Computed values

HSE06 predicts that chalcopyrite AlCuS$_2$ (+3% axial strain in the [001] direction) has a calculated min. direct gap of 3.146 eV. When unstrained AlCuS2 (chalcopyrite, I-42d) is measured, the band gap is 3.5 eV (direct).

HSE06+BSE gives vacancy-ordered double perovskite SnCs$_2$Cl$_6$ a binding energy E$_b$ of the lowest-energy direct exciton of 1.491 eV and a lowest bright exciton energy of 3.091 eV.

PBEsol predicts that ordered PtAl$_{0.75}$Ga$_{0.25}$Ge (P-43m) has an incompressibility of 138 GPa.

PBEsol predicts that YRhAuCu intermetallic (Pmmm) has a bulk resistivity at room temperature of 7.3 μΩ·cm.